First-principles data

When a neutral Si vacancy in Sn3SiC4 (space group P-43m) (32-atom cell) is calculated with DFT (LDA), the net spin moment of the cell is 0.074 μB and the largest spin moment on one atom is 0.010 μB.
We ran DFT (r2SCAN) on MnLi<sub>2</sub>Na<sub>4</sub>BrCl<sub>7</sub> (space group Pmm2) (far configuration) and found that its net spin moment of the cell is 10 μB and its largest spin moment on one atom is 4.459 μB.
When neutral v<sub>N</sub> (site 1 of 2) in beta-silicon nitride (space group P6<sub>3</sub>/m) (28-site supercell) is calculated with DFT (LDA), the net spin moment of the cell is 1 μB and the largest spin moment on one atom is 0.260 μB.
We ran DFT (PBE) on Ga<sub>Ge</sub> in germanium nitride (space group I-43d) (site fraction 1/12) and found that its net spin moment of the cell is 0.999 μB and its largest spin moment on one atom is 0.067 μB.